{"compound": "amorphous SiO2 with a methylated surface, used as a model of SiOCH, having 2.8 Si-CH3 and 1.4 OH per square nanometer", "system": "(tert-butylimido)tris(dimethylamido)tantalum adsorbed, surface cell area 1.45 nm², p = 10 Pa", "method": "transition-state theory on ωB97M-V//r2SCAN+rVV10", "remark": "not checked against measurements; one patch of a glass that a learned potential made; the slab may have a lower form", "log10 of the equilibrium fractional coverage by the intact molecule, ignoring reactions (250 °C)": -7.4}